Simulation summary

Within rev-vdW-DF2, NbFe2Ni5 (#139) (same cell size and shape as CrFe2Ni5) is found to have an electronic DOS in a window of about ±0.2 eV centered on the Fermi energy of 0.925 states/eV per atom, a spin polarisation in the vicinity of the Fermi level of -58.81 % and a highest spin moment of any atom of 2.101 Bohr magnetons.

Mn8Al (#139) was studied in DFT-r2SCAN (remark: doubtful), where its electronic DOS in a window of about ±0.2 eV centered on the Fermi energy equals 0.774 states/eV per atom, its spin polarisation in the vicinity of the Fermi level equals 45.58 % and its highest spin moment of any atom equals 2.633 Bohr magnetons.

Within rev-vdW-DF2, TaMo2Te6 (#12) is found to have an electronic DOS in a window of about ±0.2 eV centered on the Fermi energy of 0.315 states/eV per atom.

MgScBi (P4/nmm) was studied in DFT (LDA), where its electronic DOS in a window of about ±0.2 eV centered on the Fermi energy equals 0.878 states/eV per atom.

Ca6Sc2O (Fm-3m) was studied in DFT-PBEsol, where its electronic DOS in a window of about ±0.2 eV centered on the Fermi energy equals 1.860 states/eV per atom.

Within DFT-PBEsol, Cu3AsS2Se2 (#42) (ε_biax = +0.8% in the (100) plane) is found to have an electronic DOS in a window of about ±0.2 eV centered on the Fermi energy of 0.290 states/eV per atom, an E_strain of 0.914 meV atom⁻¹ and a half-trace of the in-plane stress tensor (compression negative) of 0.991 GPa.

Within r2SCAN+SOC, Hf2ZrTi3Sn3 (#38) is found to have an electronic DOS in a window of about ±0.2 eV centered on the Fermi energy of 0.569 states/eV per atom.

Mo2GaC MAX phase (P63/mmc) (+0.75% uniaxial strain along [11-20]) was studied in r2SCAN+rVV10, where its electronic DOS in a window of about ±0.2 eV centered on the Fermi energy equals 0.538 states/eV per atom.

Sn2ZrS4Te2 (#164) was studied in DFT-HSE06, where its electronic DOS in a window of about ±0.2 eV centered on the Fermi energy equals 0.183 states/eV per atom.

Within SCAN, C40 VSi2 (P6222) (+0.5% biaxial strain in the (11-20) plane) is found to have an electronic DOS in a window of about ±0.2 eV centered on the Fermi energy of 0.556 states/eV per atom.

Within DFT-PBEsol, Y2Pt2In (#127) (ε_biax = +3% in the (001) plane) (remark: doubtful) is found to have an electronic DOS in a window of about ±0.2 eV centered on the Fermi energy of 0.476 states/eV per atom.

Within rev-vdW-DF2, WSeTe (#156) (same cell size and shape as PtSeTe) is found to have an electronic DOS in a window of about ±0.2 eV centered on the Fermi energy of 0.869 states/eV per atom.

YCu2GeP (#107) was studied in optB88-vdW, where its electronic DOS in a window of about ±0.2 eV centered on the Fermi energy equals 0.455 states/eV per atom.

Within WC, Al2GaP2As (I4mm) is found to have an electronic DOS in a window of about ±0.2 eV centered on the Fermi energy of 0.432 states/eV per atom.

Within DFT-PBEsol, HfZr2Ag (#123) (ε_biax = +2% in the (110) plane) is found to have an electronic DOS in a window of about ±0.2 eV centered on the Fermi energy of 0.796 states/eV per atom, a mean carrier speed at the Fermi energy of 2.695 10⁵ m/s, an E_strain of 5.915 meV atom⁻¹ and a half-trace of the in-plane stress tensor (compression negative) of 2.463 GPa.

Within r2SCAN+D3(BJ), TiV3In2Si2 (#156) is found to have an electronic DOS in a window of about ±0.2 eV centered on the Fermi energy of 0.472 states/eV per atom, a spin polarisation in the vicinity of the Fermi level of -2.42 % and a highest spin moment of any atom of 0.771 Bohr magnetons.